Simulation summary

PBE0 gives tetragonal SnGeSi$_{4}$ in I-4m2 (shear strain of +2.4% between the [110] and [001] directions) a theoretical smallest direct gap of 1.483 eV.